We ran r2SCAN on HSE06 geometries on the silicon-oxygen pair (Si_Hf–Oᵢ) in monoclinic hafnium dioxide (q = -1, S = 1/2, approximately C1 symmetry) (remark: this charge is never the stable one) and found that its N↑ − N↓ summed over all Hf atoms is -0.01 electrons, its N↑ − N↓ summed over all O atoms is 1.00 electrons and its N↑ − N↓ summed over all Si atoms is 0.01 electrons. We ran DD-PBE0 on HSE06 geometries on a vacancy on the silicon sublattice in hafnon (hafnium orthosilicate) (q = -1, S = 1/2, approximately C1 symmetry) and found that its N↑ − N↓ summed over all Hf atoms is 0.00 electrons, its N↑ − N↓ summed over all O atoms is 1.00 electrons and its N↑ − N↓ summed over all Si atoms is 0.00 electrons.